Computed values

At the LDA level, Li3Zn (space group P63/mmc) shows an atomic volume of 15.1 Å^3/atom. At the r²SCAN+SOC level, ordered Cd0.6Hg0.4Te (space group R3m) (remark: doubtful: the gap is so narrow that the bands may be crossed or inverted) shows a calculated smallest valence-to-conduction band gap at the same k-point of 0.049 eV.